Computed values

Formula	Method	Remark	Adatom migration barrier for hopping in the most favorable direction [eV]	Activation energy for surface diffusion by hopping, second-lowest-barrier direction [eV]
single yttrium adatom on a bare InP(110) surface	PBEsol	the same calculation in r2SCAN+rVV10 missed its lab check on barriers; the adatom is metastable, as it's lower once it enters or rearranges the surface; it may sink or react before it hops; it lies within the top layers, so is no ordinary adatom	0.756	1.451